First-principles data

amorphous In-Ga mixed oxide with a molar In-to-Ga ratio of 2:1, O atom (of a hydroxyl; neighbours Ga at 1.91 Å (which has 5 O), Ga at 2.08 Å (5 O), In at 2.52 Å (6 O); H at 0.978 Å; 0.98 Å from the defect) at interstitial H (charge +1; as a hydroxyl; nearest metals Ga at 2.4 Å, In at 2.4 Å, Ga at 2.6 Å, Ga at 2.6 Å and In at 2.8 Å), broadening width 1 eV, energies corrected to reproduce the experimental peak in ZnO
functional: r2SCAN with a full core hole
remark: not checked against measurements; a learned potential made the glass; includes a lasting rearrangement of the glass
O K-edge XANES peak height (absolute cross section, peak 1 of 2): 1.34 Mb
cross section at the 2nd of 2 maxima in the O K-edge NEXAFS: 1.19 Mb

amorphous In-Ga-Zn-O (In:Ga:Zn = 1:2:1), O atom (of a hydroxyl; neighbours Ga at 1.89 Å (which has 4 O), Ga at 1.97 Å (5 O); H at 0.984 Å; 0.98 Å from the defect) at interstitial H (charge +1; as a hydroxyl; nearest metals Ga at 2.3 Å, Ga at 2.4 Å, In at 2.8 Å, Ga at 2.9 Å and In at 3.0 Å), broadening width 1 eV, energies corrected to reproduce the experimental peak in ZnO
functional: r2SCAN with half a core hole
remark: not checked against measurements; a learned potential made the glass; includes a lasting rearrangement of the glass
O K-edge XANES peak height (absolute cross section, peak 1 of 2): 1.57 Mb
cross section at the 2nd of 2 maxima in the O K-edge NEXAFS: 0.80 Mb

amorphous InGaZnO4 (cooled at 270 K/ps), O atom (neighbours Ga at 1.83 Å (which has 4 O), Zn at 1.98 Å (4 O), In at 2.08 Å (5 O)), defect-free, quenched sample 8, rearranged to a lower form, 1 eV broadening, energy scale calibrated to ZnO's measured peak
functional: LAK with a full core hole on r2SCAN geometries
remark: not checked against measurements; a learned potential made the glass
O K-edge XANES peak height (absolute cross section, peak 1 of 3): 1.28 Mb
cross section at the 2nd of 3 maxima in the O K-edge NEXAFS: 0.61 Mb
O K-edge XAS peak height (absolute cross section, 3rd of 3 peaks): 0.55 Mb

amorphous Ga-Zn mixed oxide with a molar Ga-to-Zn ratio of 5:1, O atom (neighbours Ga at 1.94 Å (which has 3 O), Zn at 2.01 Å (4 O), Ga at 2.03 Å (4 O), Ga at 2.05 Å (5 O); 2.3 Å from the defect) at an O vacancy (charge 0; the missing O was bonded to 3 Ga; nearest metals Ga at 1.5 Å, Ga at 1.6 Å, Ga at 2.1 Å, Ga at 3.6 Å and Ga at 3.7 Å), broadening width 1 eV, energies corrected to reproduce the experimental peak in ZnO
functional: r2SCAN with a full core hole
remark: not checked against measurements; a learned potential made the glass
O K-edge XANES peak height (absolute cross section, peak 1 of 5): 1.30 Mb
cross section at the 2nd of 5 maxima in the O K-edge NEXAFS: 0.72 Mb
O K-edge XAS peak height (absolute cross section, 3rd of 5 peaks): 0.64 Mb
O K-edge XAS intensity at the top of peak 4 of 5 (as a cross section): 0.67 Mb
O K-edge XAS intensity at the top of peak 5 of 5 (as a cross section): 0.41 Mb